formula & space group & case & method & remark & result \\
\hline
Rh Σ5 (001) twist GB (fcc) with C & - & one solute atom per 0.72 nm² & r2SCAN meta-GGA & only its sign was checked against measurements & Rice-Wang change in the work of separation per solute atom (negative if embrittling) (solute at its most stable site on either fracture surface) -1.03 eV; change in the work of separation per area (solute at its most stable site on either fracture surface) -0.23 J/m² \\
I atom transfer from adsorbed TaI$_{5}$ to the Si-terminated TaSi$_{2}$(10-12) surface, leaving TaI$_{4}$* & - & - & r²SCAN+rVV10//rev-vdW-DF2 & the same calculation in rev-vdW-DF2 missed its lab check; the saddle has no imaginary mode on a rigid slab; the saddle is mainly another motion than the bond's breaking; further bonds break past the saddle & activation barrier from the adsorbed reactant 0.17 eV; energy of the transition state relative to the gas-phase reactant -2.73 eV \\
dissociative attachment of a free electron to WF$_{4}$(OH) (gas phase, products WF$_{3}$(OH)⁻ and F) & - & - & ωB97M-V//ωB97X-D3(BJ) & not checked against measurements & thermochemical threshold energy at 0 K 3.23 eV \\
amorphous InGaZnO4 (cooled at 3 K/ps) & - & Zn atom (bonded to 5 O; to 4 O without the defect; 3.77 Å from the defect) at an O vacancy (charge 0; the missing O was bonded to 2 Ga and 1 Zn; nearest metals Zn at 1.4 Å, Ga at 1.6 Å, Ga at 2.6 Å, Ga at 3.2 Å and Zn at 3.5 Å) & HSE06 on r²SCAN geometries & such values missed their lab check; a learned potential made the glass & quadrupole coupling C_Q of ⁶⁷Zn -24.1 MHz \\
dissociative electron ionisation of an isolated LuH$_{2}$ molecule giving neutral LuH, H⁺ and 2 outgoing electrons & - & - & r²SCAN-D4//ωB97X-D3(BJ) & not checked against measurements & thermochemical threshold energy at 0 K 16.19 eV \\
methylated amorphous SiO2 (a model of SiOCH), with 2.8 Si-CH3 and 1.4 OH per nm² & - & TiI4 adsorbed, 1.45 nm² cell & r²SCAN+rVV10 & not checked against measurements; one patch of a glass that a learned potential made; the slab may have a lower form & molecular adsorption energy (negative if bound) -0.60 eV \\
an isolated pair of neutral Na and Cr atoms & - & lowest electronic state found, relative to the separate atoms & scalar-relativistic CCSD(T) & not checked against measurements; less sure, as one determinant describes the pair poorly & interaction energy (2 Å apart) 0.677 eV; interaction energy (2.2 Å apart) -0.097 eV; interaction energy (2.4 Å apart) -0.518 eV; interaction energy (2.6 Å apart) -0.721 eV \\
monoclinic gallium sesquioxide & - & silicon at the gallium position adjacent to the hydrogen interstitial, charge 0, at a 4-fold site of Ga, C1 symmetry, local vibrational mode: the 3rd highest of 5, a bend or wag of H across its bonds to Si and Ga & RPBE at r²SCAN's lattice & - & harmonic wavenumber 1152 cm-1 \\
COS on Si(100)(2×1) with a single OH and a single H on each dimer, the OH groups aligned on one side of the row & - & coverage 0.85 per nm², intact & ωB97M-V//r²SCAN+rVV10 & not checked against measurements; at best metastable, as a reacted form is lower in r2SCAN+rVV10 & adsorption energy (negative if bound) -0.28 eV \\
fluorinated bixbyite In2O3(111), with 3.4 F per nm² & - & reaction InI2* + F* → In vacancy + InFI2(g) at a top In atom (originally bonded to 3 O and 3 F), 1.78 nm² cell & ωB97M-V//r²SCAN+rVV10 & not checked against measurements; a state may be metastable & desorption energy of the etch product 5.75 eV \\
polar orthorhombic (Pca21) ZrO2 with In on 6.25% of the cation sites and compensating vacancies on 1.56% of the O sites & - & stress-free, one quasi-random Zr30In2O63 cell, single domain, axis 1 the long one and 3 along the polarization as counted from fluorite & r²SCAN+rVV10 & not checked against measurements & piezoelectric constant e33 -1.36 C/m²; piezoelectric constant e31 -1.42 C/m²; piezoelectric constant e32 -1.61 C/m²; piezoelectric constant e15 -0.15 C/m²; piezoelectric constant e24 0.70 C/m² \\
indium gallium oxide (amorphous, 2 In per 1 Ga) & - & O atom (bonded to 2 In and 1 Ga; 2.22 Å from the defect) at interstitial H (charge -1; as a hydroxyl; nearest metals In at 2.4 Å, In at 2.5 Å, In at 2.6 Å, Ga at 2.8 Å and In at 3.1 Å) & r2SCAN meta-GGA & such values missed their lab check; a learned potential made the glass; the structure isn't a minimum in HSE06; it may ionize in a larger cell; metals trap two of the electrons, and in HSE06 such forms are almost never as stable as charge +1 & quadrupole coupling C_Q of ¹⁷O 4.71 MHz; field-gradient asymmetry η 0.67 \\
gas-phase reaction Si(iPr)F3 → SiHF3 + propene & - & - & ωB97M-V//PBE0-D3(BJ) in PySCF & not checked against measurements & reaction enthalpy at 298 K 131.0 kJ/mol \\
gas-phase reaction SiH2Me2 → SiH2Me + Me & - & - & PBE0-D3(BJ) & - & Si-C distance to the leaving ligand in the reactant 1.871 Å; total Wiberg-Mayer bond order to the leaving ligand 0.93; relaxed force constant of the bond that breaks 288 N/m; Bader charge on the leaving ligand in the reactant -0.69 e; electronic dissociation energy to unrelaxed fragments 418 kJ/mol \\
ligand dissociation step Al(CH$_{3}$CH(CH$_{3}$)O)(CH$_{3}$)_ads → Al(CH$_{3}$)_ads + CH$_{3}$CH(CH$_{3}$)O_ads on the Al-terminated Al$_{3}$Ti(110) slab & - & - & rev-vdW-DF2 & this method puts whole depositions too far uphill & reaction energy (each species adsorbed separately) 0.38 eV \\
pair of neutral Se and Re atoms in vacuum & - & lowest electronic state found, relative to the separate atoms & scalar-relativistic Hartree-Fock & not checked against measurements; lacks spin-orbit coupling, which matters here & interaction energy (1 Å apart) 205.2 eV; interaction energy (1.1 Å apart) 132.5 eV; interaction energy (1.2 Å apart) 86.37 eV; interaction energy (1.3 Å apart) 56.13 eV; interaction energy (1.4 Å apart) 36.09 eV; interaction energy (1.5 Å apart) 23.10 eV \\
zinc-blende ZnS & F-43m & vacancy of S next to interstitial H, in its lowest form at each charge & HSE06 hybrid DFT & not checked against measurements & transition level above the valence band top at a hydrostatic volume change of -1.5% (+1/-1) 2.551 eV; transition level above the valence band top at a hydrostatic volume change of +1.5% (+1/-1) 2.647 eV; transition level above the valence band top at -2% biaxial strain in the (001) plane in the most favourable orientation (+1/-1) 2.422 eV; transition level above the valence band top at +2% biaxial strain in the (001) plane in the most favourable orientation (+1/-1) 2.533 eV; transition level above the valence band top at -1% strain under uniaxial stress along [110] in the most favourable orientation (+1/-1) 2.545 eV; transition level above the valence band top at +1% strain under uniaxial stress along [110] in the most favourable orientation (+1/-1) 2.584 eV \\
breaking of the Ge-Si bond in a cluster model of SiGe, Ge(SiH$_{3}$)(OH)$_{2}$-SiH$_{3}$, on reaction with HF$_{2}$⁻ in the aqueous phase & - & 2 further explicit waters, etchant at 1 mol/L, associative path & PBE0-D3(BJ)/SMD//B3LYP-D4 & this method missed its lab check & Gibbs energy of the reactant complex relative to the separated reactants (25 °C) 13.8 kJ/mol; Gibbs energy of the first transition state relative to the separated reactants (Ge-F forms and 3 H transfers, 25 °C) 56.8 kJ/mol; Gibbs energy of the intermediate relative to the separated reactants (adduct, 25 °C) 41.2 kJ/mol; Gibbs energy of the second transition state relative to the separated reactants (Ge-Si breaks and 2 H transfers, 25 °C) 134.5 kJ/mol; Gibbs energy of the product complex relative to the separated reactants (25 °C) -7.3 kJ/mol \\
a free-standing (001) film of 6 cation layers cut from polar orthorhombic (Pca21) HfO2 & - & polar axis c, with 1 H2O taken up on each face and 1 × (H⁺ taken off on the positive face and H⁺ added on the negative face) per 26 Å² cell & one-shot HSE06 on r²SCAN+rVV10 orbitals and geometries & not checked against measurements & surface energy (mean of both faces, relative to the crystal and free H2O at 0 K) 0.73 J/m²; energy relative to the bulk monoclinic (P21/c) phase and free H2O at 0 K 272.0 meV per cation; energy of the crystal that it was cut from relative to the bulk monoclinic (P21/c) phase 71.9 meV per cation \\
3C-gallium monophosphide & - & phosphorus vacancy, charge +2, spin 1/2, about C3v symmetry, nucleus: Ga with 4 P at 2.35 to 2.39 Å, 3.66 Å from the atom with the most spin, mean of 3 alike & DD-PBE0 on HSE06 geometries & this charge is never the stable one; the isotropic part lacks core polarization & isotropic ⁶⁹Ga hyperfine coupling a 12.9 MHz; axial ⁶⁹Ga hyperfine coupling b (A∥ = a + 2b) 1.47 MHz \\
reaction Ru(dmpd)2* + H* → Ru(dmpd)* + Hdmpd* on Ru(10-11) & - & Hdmpd: 2,4-dimethyl-1,3-pentadiene, dmpd: 2,4-dimethylpentadienyl & rev-vdW-DF2 & this method missed its lab check; the path may rise further; only an estimate, as no saddle converged & activation barrier from the separately adsorbed reactants 1.37 eV \\
(3-aminopropyl)triethoxysilane adsorbed on bare RuO2(110) & - & coverage 0.85 per nm², intact & r²SCAN+rVV10 & the slab's magnetism is unchecked; the slab's magnetism is probably much exaggerated; at best metastable, as a reacted form is lower in r2SCAN+rVV10 & largest change in C-O bond length on adsorption 0.048 Å; largest change in C-N bond length on adsorption 0.024 Å \\
gas-phase reaction WCl5 + Si(NH2)3 → WCl4 + SiCl(NH2)3 & - & second reactant: a molecular model of a K centre, which is a threefold Si with an unpaired electron; surface modeled: silicon nitride & collision theory for hard spheres 5 Å across & not checked against measurements; no saddle was found, and the real rate may be far lower; the pair has a much lower bound form, so the molecule may stay on the site instead & log10 of an upper bound on the rate constant in cm³ molecule⁻¹ s⁻¹ (100 °C, high-pressure limit) -9.6; log10 of an upper bound on the rate constant in cm³ molecule⁻¹ s⁻¹ (200 °C, high-pressure limit) -9.5; log10 of an upper bound on the rate constant in cm³ molecule⁻¹ s⁻¹ (300 °C, high-pressure limit) -9.5; log10 of an upper bound on the rate constant in cm³ molecule⁻¹ s⁻¹ (400 °C, high-pressure limit) -9.4 \\
gaseous Cu(acac)(N2)⁺ & - & cation of: (acetylacetonato)(dinitrogen)copper & ωB97M-V//ωB97X-D3(BJ) & - & ground-state spin multiplicity 2 \\